We ran r2SCAN with HSE06 band edges on Va_Al in Al2InP3 in Cc, no. 9 (site 4a at 0.0 0.25 0.5, in the growth that favours it most) and found that its formation energy at the VBM for charge state +1 is 1.73 eV, its formation energy at the VBM for charge state -2 is 6.05 eV and its formation energy at the VBM for charge state -3 is 7.66 eV.
We ran r2SCAN+U+rVV10 on FeOHCl in P2_1/c, no. 14 and found that its exfoliation energy normalised by in-plane area is 28.0 meV Å⁻², its E_exfol/atom is 69 meV/atom, its ionisation energy of the monolayer is 5.57 eV and its monolayer electron affinity χ is 2.17 eV.
We ran r2SCAN with HSE06 band edges on Cl_O in Pt3Ca2O8 in R-3m, no. 166 (site 6c at 0 0 0.1) (remark: further charges may be stable) and found that its unpaired-spin count for q = +1 is 0.00 and its unpaired-spin count for q = 0 is 1.
We ran DFT-HSE06 on Si_i in high-pressure clinoenstatite (MgSiO3) in C2/c, no. 15 and found that its (0/−1) CTL above the VBM is 5.10 eV, its (0/−1) CTL below the CBM is 1.53 eV, its (−1/−2) CTL above the VBM is 5.93 eV and its (−1/−2) CTL below the CBM is 0.70 eV.
We ran r2SCAN+rVV10 with HSE06 band edges on In_Ag in In5AgSe8 in P-42m, no. 111 (in the growth that favours it most) (remark: further charges may be stable) and found that its formation energy for E_F in the middle of the band gap is -0.46 eV.
When Y on Sb's site in double perovskite Ba2YSbO6 in Fm-3m is calculated with r2SCAN with HSE06 band edges, the (−1/−2) CTL above the VBM is 1.17 eV and the (−1/−2) CTL below the CBM is 4.56 eV.
We ran r2SCAN+rVV10 on ZnCdSe2(110) in Pmn2_1, no. 31 (top layer ZnCdSe2, then ZnCdSe2, from the bulk band edges) and found that its ionization energy is 5.90 eV.
We ran DFT-HSE06 on NaH4PO8S(101) in P2_1, no. 4 (top layer Na, then H, from the bulk band edges) and found that its ionization energy is 8.87 eV.
When H_i in Zr3HfO8 in P1, no. 1 (in the growth that favours it most) is calculated with r2SCAN with HSE06 band edges, the formation energy at the VBM for charge state +1 is -1.88 eV and the formation energy at the VBM for charge state -1 is 5.87 eV.
We ran r2SCAN+rVV10 on ScAuBaTe3(001) in P2_1/m, no. 11 (top layer Te, then Te and Sc, from the bulk band edges) and found that its ionization energy is 4.78 eV.
We ran DFT-HSE06 on P_Si in beta-Si3N4 and found that its (+1/−1) CTL above the VBM is 4.06 eV, its (+1/−1) CTL below the CBM is 1.71 eV, its (−1/−3) CTL above the VBM is 5.02 eV and its (−1/−3) CTL below the CBM is 0.74 eV.
When O_i in Cs3IO5 in Cmcm, no. 63 is calculated with r2SCAN with HSE06 band edges, the (−1/−2) CTL above the VBM is 2.63 eV and the (−1/−2) CTL below the CBM is 1.34 eV.
When Zr3P in P4_2/n, no. 86 is calculated with DFT-r2SCAN, the calculated E_gap is 0.00 eV.
We ran r2SCAN+rVV10 on C3H4KN3OS3(101) in P-1, no. 2 (top layer NS3, then C3H3N) and found that its γ_surf is 0.18 J m⁻².
When neutral Va_Al in Al3Ni5 in Cmmm, no. 65 (site 2b at 0.5 0 0, Al-rich) is calculated with DFT-r2SCAN, the formation energy without structural relaxation is 2.72 eV and the net magnetic moment change Δμ is 0.0 μB.
When NiLa4LiO8(131) in Cmmm, no. 65 (top layer half a plane of O, then 2 La, from the bulk band edges) is calculated with DFT-HSE06, the ionization energy is 6.33 eV.
We ran r2SCAN+rVV10 on BaGe2S5(100) in Fd-3m, no. 227 (top layer S, then 2 S (out of Ge2S2), half a plane of Ba, 2 Ge (out of Ge2S2) and 4 S, from the bulk band edges) and found that its ionization energy is 7.00 eV.
We ran DFT-HSE06 on substitutional vanadium on the Y site in A-type Y2O3 and found that its (−1/−3) CTL above the VBM is 5.20 eV and its (−1/−3) CTL below the CBM is 0.55 eV.
When neutral Va_Ti in TiCr2Ag2Se6 in P-31m, no. 162 (Ti-rich) is calculated with DFT-r2SCAN, the formation energy without structural relaxation is 5.55 eV and the net magnetic moment change Δμ is 2.1 μB.
When GaRh5Sc2B2(210) in P4/mbm, no. 127 (top layer Sc, then Rh (out of Rh3Ga) and Sc and, on the other side, top layer Sc, then Rh2Ga (out of Rh3Ga) and Sc) is calculated with DFT-r2SCAN, the average surface formation energy is 2.35 J m⁻² and the mean direction-averaged surface stress (tensile positive) is 2.0 N/m.
We ran r2SCAN with HSE06 band edges on Al_Hf in HfRbF5 in Cmce, no. 64 and found that its 300 K emission peak width (FWHM) for capture of a CBM electron by the 0 charge state is 1.00 eV.
We ran r2SCAN+rVV10 on HfVSe4 in P2/m and found that its net magnetic moment of the monolayer is 1.17 μB per formula unit, its layer height h from lowest to highest nucleus is 3.19 Å, its layer strain upon isolation from the bulk is 0.0 %, its interlayer d-spacing of the bulk is 6.34 Å and its closest atomic contact between neighboring layers is 3.74 Å.
We ran DFT-HSE06 on Se_Zn in ZnMgSe2 in I-42d, no. 122 (remark: further charges may be stable) and found that its (+2/+1) CTL above the VBM is 0.34 eV, its (+2/+1) CTL below the CBM is 2.72 eV, its (+1/0) CTL above the VBM is 0.73 eV, its (+1/0) CTL below the CBM is 2.33 eV, its (0/−2) CTL above the VBM is 2.10 eV and its (0/−2) CTL below the CBM is 0.96 eV.
When interstitial Mg in MgSO4 in Pnma (in the growth that favours it most) is calculated with r2SCAN with HSE06 band edges (remark: further charges may be stable), the formation energy at the VBM for charge state +2 is -5.18 eV, the formation energy at the VBM for charge state +1 is -0.33 eV and the formation energy at the VBM for charge state 0 is 3.73 eV.
When SnMnZnF6(10-10) in P-31c, no. 163 (top layer Zn (out of ZnMn), then half a plane of F, half a plane of F, Mn (out of ZnMn) and Sn2F4) is calculated with r2SCAN+U, the magnetic moment within the atomic spheres of the uppermost Mn atoms is 4.25 μB.
When Sm_Y in InScY2S6 in R3, no. 146 (site 3a at 0 0 0.5) is calculated with r2SCAN with HSE06 band edges (remark: 4f levels left out), the (+2/0) CTL above the VBM is 0.31 eV and the (+2/0) CTL below the CBM is 2.34 eV.
We ran DFT-r2SCAN on HfScN2(0001) in R-3m, no. 166 (top layer half a plane of Sc, then N) and found that its mean in-plane tensile surface stress is 0.0 N/m.
When N_O in ScSr2SbO6 in P2_1/c, no. 14 (site 4e at 0.31 0.23 0.03) is calculated with DFT-HSE06, the (+1/0) CTL above the VBM is 1.40 eV, the (+1/0) CTL below the CBM is 4.31 eV, the (0/−1) CTL above the VBM is 2.25 eV and the (0/−1) CTL below the CBM is 3.45 eV.
When Li_Zn in ZnMg3S4 in P-43m, no. 215 is calculated with r2SCAN with HSE06 band edges, the zero-phonon line for electron capture in charge state 0 is 3.03 eV, the reorganisation energy λ for electron capture by a centre of charge 0 is 0.86 eV, the mean phonon energy ħω for electron capture at q = 0 is 31 meV, the Huang–Rhys factor (lower bound) for electron capture in the 0 charge state is 27.8, the classical barrier for nonradiative electron capture in the 0 charge state is 1.37 eV and the emission maximum assuming radiative electron capture by a center of charge 0 is 2.17 eV.
We ran DFT-HSE06 on AlCuTeS(010) in Cc, no. 9 (top layer Cu, then TeS, from the bulk band edges) and found that its electron affinity is 3.42 eV.
We ran DFT-r2SCAN on IrSc6O12(10-11) in R-3, no. 148 (top layer 2 O, then Sc, from the bulk band edges) and found that its ionization energy is 6.52 eV.
We ran r2SCAN+rVV10 on the (100) surface of C16H12CoN6S2 in C2/c (ending in half a plane of H over H, C, C, H, C, C, half a plane of H and C) and found that its mean in-plane tensile surface stress is 0.0 N/m.